{"compound": "AlGa", "space_group": "R-3m", "method": "PBEsol", "basal-plane ρλ [10⁻¹⁶ Ω m²]": 5.185}
{"compound": "ZrAl3-type InPd3", "space_group": "I4/mmm", "system": "biaxial ε∥ = -1%, (100) plane", "method": "HSE06", "remark": "without LO-TO splitting", "top zone-centre optical mode [cm⁻¹]": 206}